When the reaction Ta(NH3)Cp(CO)2* → Ta(NH3)Cp(CO)* + CO* on N-terminated ε-TaN(10-11) is calculated with rev-vdW-DF2 (remark: the barrier may be far too high, as the path may not begin at the reactant's lowest pose; an earlier saddle may be higher), the Ta-O bond length in the transition state (breaking bond) is 2.57 Å, the absolute value of the transition-state imaginary frequency, frozen slab is 76 cm-1, the Bader charge on the adsorbate in the transition state (net) is -1.27 e and the zero-point energy correction to the forward activation energy is -0.10 eV.